Crystal; Space group; Functional; Result
Pr3Ni4Ge4; Immm; r²SCAN; "shortest Ni–Ge distance 2.35 Å; shortest Pr–Ge distance 3.11 Å; shortest Pr–Ni distance 3.12 Å"
Tl5BiS4; C2/m; r2SCAN+rVV10; CBM effective mass 0.30 m_e
AuAlSn; P4/nmm; r²SCAN; "hyperbolic window width 0.00 eV; mean ε2 over 800–2500 nm (interband only, no Drude term) 32"
SrMgRh2Ga2; P-3m1; r²SCAN; "ħω_p (intraband, unscreened) 3.83 eV; minimum unscreened plasma energy over polarizations 1.70 eV; lowest plasmon frequency 13.40 eV; negative of the ratio of the real to the imaginary part of the permittivity at 633 nm 0.32; opaque-surface solar absorptance α_sol 41 %; visible light transmittance of a 10 nm film 36 %"